First-principles data

compound & symmetry & case & functional & remark & result \\
\hline
CaZnSn & Pnma & (001)-oriented surface, slab thickness = 11.9 Å & r²SCAN & - & density of states N(E) averaged over approximately EF ± 0.2 eV 0.243 states/eV per atom \\
W4Se5Te3 & P3m1 & - & rev-vdW-DF2 & - & bulk elastic modulus 47 GPa \\
Mg6Pd2Cu & P-3m1 & (11-20)-oriented surface, slab thickness = 4.6 Å & PET-MAD-S 1.6 (machine-learned potential) & - & γ_surf 0.8 J/m^2 \\
Mo2GaB & P63/mmc & (11-20)-oriented surface, slab thickness = 7.7 Å & r²SCAN & - & density of states N(E) averaged over approximately EF ± 0.2 eV 0.596 states/eV per atom \\
Ta6MoW4Co & Imm2 & - & r²SCAN & - & density of states N(E) averaged over approximately EF ± 0.4 eV 0.606 states/eV per atom; polycrystalline shear modulus in the Voigt-Reuss-Hill approximation 101.4 GPa; E_VRH 267.8 GPa; ΔE_mix vs. Immm Ta6Mo5Co and Immm Ta6W5Co 3.819 meV per atom; VRH Poisson's ratio 0.321; vL (polycrystal) 4.798 km/s \\
V8Zn & I4/mmm & neutral V vacancy (next to 12 V and 2 Zn), 27-atom cell, Zn-rich & DFT-LDA & doubtful: it includes the strain energy of another functional's geometry & formation energy E_f 2.9 eV \\
HfNbPtS6 & P3m1 & neutral Pt antisite on the S site (site 6 of 6), supercell size: 36 atoms & PBEsol+DMFT & - & max. long-lived d moment (PM state) 0.258 μ_B; largest instantaneous d-electron local moment 1.692 μ_B \\
Zr7C2N5 & C2/m & - & r²SCAN & - & density of states N(E) averaged over approximately EF ± 0.4 eV 0.268 states/eV per atom \\
GaAlIn3BP6 & Cm & - & HSE & - & average volume per atom 21 A^3/atom \\
KMnTe2 & I-4m2 & (100)-oriented surface, slab thickness = 4.3 Å & HSE & - & density of states N(E) averaged over approximately EF ± 0.2 eV 0.224 states/eV per atom; spin polarisation near the Fermi level 99.99 %; max. atomic spin moment ms 4.248 μ_B \\
Mg7In & Fm-3m & neutral In-site vacancy, 64-atom supercell, Mg-rich conditions & HSE & doubtful: it includes the strain energy of another functional's geometry & formation energy E_f 0.9 eV \\
Mg2RuH6 & Fm-3m & (111)-oriented surface, slab thickness = 7.6 Å & HSE12 & doubtful: it includes the strain energy of another functional's geometry & γ_surf 0.5 J/m^2 \\
HfNbMo2N4 & P3m1 & neutral Nb-site vacancy, 32-atom supercell, elemental reference states & r2SCAN+SOC & doubtful: it includes the strain energy of another functional's geometry & formation energy E_f 1.6 eV \\
CaFeO2Cl & C2/m & neutral Fe-site vacancy, 30-atom supercell, elemental reference states & GGA-PBEsol & not the ground state & formation energy E_f 1.8 eV \\
BaYPt2 & P4/mmm & (110) surface, 10.1 Å film & DFT-LDA & doubtful & density of states N(E) averaged over approximately EF ± 0.2 eV 0.501 states/eV per atom \\
NiCuAl2 & Fm-3m & (110)-oriented surface, slab thickness = 4.1 Å & DFT-LDA & - & calculated band gap Eg 0.0 eV \\